Simulation summary

When an O atom (bonded to 1 In and 3 Ga at 1.89 to 2.46 Å) in amorphous In-Ga-O with In:Ga = 1:5 (defect-free, quenched sample 4) is calculated with r2SCAN with semicore states (remark: such values missed their lab check; a learned potential made the glass), the C_Q(¹⁷O) is -2.16 MHz.
We ran LAK on r2SCAN geometries on an O atom (bonded to 2 In and 1 Ga; 3.49 Å from the defect) at an O vacancy (charge 0; the missing O was bonded to 1 In, 1 Ga and 2 Zn; nearest metals Ga at 1.6 Å, In at 1.6 Å, Zn at 2.7 Å, Zn at 2.9 Å and Ga at 3.1 Å) in amorphous oxide with a metal composition of In:Ga:Zn = 1:1:2 (remark: such values missed their lab check; a learned potential made the glass; the sign means little, as η is near 1) and found that its C_Q(¹⁷O) is -3.84 MHz.
We ran LAK on r2SCAN geometries on an O atom (bonded to 2 In and 2 Ga; 3.73 Å from the defect) at an O vacancy holding one H (charge +1; as H on metal; the missing O was bonded to 2 In, 1 Ga and 1 Zn; nearest metals In at 2.0 Å, In at 2.1 Å, Ga at 2.7 Å, Zn at 2.9 Å and Zn at 3.0 Å) in amorphous In-Ga-Zn oxide (In:Ga:Zn = 3:2:1) (remark: such values missed their lab check; a learned potential made the glass) and found that its C_Q(¹⁷O) is 2.06 MHz.
When an O atom (bonded to 3 In and 1 Zn; 3.01 Å from the defect) at interstitial H (charge -1; as a hydroxyl; nearest metals Zn at 2.4 Å, In at 2.5 Å, In at 2.5 Å, Ga at 2.7 Å and Ga at 2.7 Å) in amorphous In-Ga-Zn oxide (In:Ga:Zn = 2:3:1) is calculated with LAK on r2SCAN geometries (remark: such values missed their lab check; a learned potential made the glass; metals trap two of the electrons, and in HSE06 such forms are almost never as stable as charge +1), the C_Q(¹⁷O) is -3.18 MHz.
When an O atom (bonded to 3 Zn; 2.93 Å from the defect) at an O vacancy holding one H (charge +1; as H on metal; the missing O was bonded to 4 Zn; nearest metals Zn at 2.0 Å, Zn at 2.0 Å, Zn at 2.9 Å, Zn at 2.9 Å and Zn at 3.3 Å) in amorphous oxide with a metal composition of In:Ga:Zn = 1:3:6 is calculated with LAK on r2SCAN geometries (remark: such values missed their lab check; a learned potential made the glass), the C_Q(¹⁷O) is 2.22 MHz.
When an O atom (bonded to 4 Zn; 3.15 Å from the defect) at an O vacancy (charge 0; the missing O was bonded to 1 Ga and 2 Zn; nearest metals Ga at 1.5 Å, Zn at 1.5 Å, Zn at 2.2 Å, Zn at 3.2 Å and Zn at 3.6 Å) in amorphous Ga-Zn-O with Ga:Zn = 1:5 is calculated with r2SCAN meta-GGA (remark: such values missed their lab check; a learned potential made the glass), the C_Q(¹⁷O) is 2.70 MHz and the EFG asymmetry parameter η is 0.26.
We ran LAK on r2SCAN geometries on an O atom (bonded to 4 Zn at 1.95 to 2.01 Å) in amorphous Ga-Zn-O with Ga:Zn = 1:2 (defect-free, quenched sample 7) (remark: such values missed their lab check; a learned potential made the glass) and found that its C_Q(¹⁷O) is 1.66 MHz.
When an O atom (bonded to 1 In and 2 Ga; 2.43 Å from the defect) at an O vacancy holding two H (charge +2; as one H on metal and a hydroxyl; the missing O was bonded to 3 Ga; nearest metals Ga at 1.8 Å, Ga at 2.3 Å, Ga at 2.7 Å, Ga at 3.0 Å and Ga at 3.0 Å) in amorphous In-Ga oxide (In:Ga = 1:2) is calculated with LAK on r2SCAN geometries (remark: such values missed their lab check; a learned potential made the glass), the C_Q(¹⁷O) is 5.56 MHz.
When an O atom (neighbours Ga at 1.91 Å (which has 3 O), Zn at 1.97 Å (4 O), In at 2.20 Å (6 O), Zn at 2.24 Å (5 O); 2.88 Å from the defect) at an O vacancy holding one H (charge -1; as H on metal; the missing O was bonded to 1 In, 1 Ga and 1 Zn; nearest metals Zn at 1.7 Å, In at 1.9 Å, Ga at 2.3 Å, Ga at 2.6 Å and Ga at 3.1 Å) in amorphous InGaZnO$_{4}$ is calculated with LAK on r2SCAN geometries (remark: such values missed their lab check; a learned potential made the glass; it may ionize in a larger cell; metals trap two of the electrons, and in HSE06 such forms are almost never as stable as charge +1), the C_Q(¹⁷O) is -1.39 MHz and the EFG asymmetry parameter η is 0.80.
When an O atom (bonded to 3 In at 2.09 to 2.23 Å) in amorphous oxide with a metal composition of In:Ga:Zn = 5:1:6 (defect-free, quenched sample 6) is calculated with LAK on r2SCAN geometries (remark: such values missed their lab check; a learned potential made the glass), the C_Q(¹⁷O) is 4.18 MHz.
When an O atom (bonded to 3 Ga; 2.35 Å from the defect) at an O vacancy holding two H (charge 0; as two H on metals; the missing O was bonded to 2 In and 2 Ga; nearest metals Ga at 2.2 Å, Ga at 2.2 Å, In at 2.3 Å, In at 2.8 Å and In at 3.4 Å) in amorphous In-Ga-O with In:Ga = 1:1 is calculated with r2SCAN meta-GGA (remark: such values missed their lab check; a learned potential made the glass), the C_Q(¹⁷O) is 6.04 MHz and the EFG asymmetry parameter η is 0.38.
When an O atom (bonded to 3 In; 2.74 Å from the defect) at an O vacancy holding one H (charge +1; as H on metal; the missing O was bonded to 3 In; nearest metals In at 2.2 Å, In at 2.5 Å, In at 2.6 Å, In at 2.8 Å and Ga at 3.0 Å) in amorphous In-Ga-O with In:Ga = 3:1 is calculated with HSE06 on r2SCAN geometries (remark: such values missed their lab check; a learned potential made the glass), the C_Q(¹⁷O) is 5.85 MHz.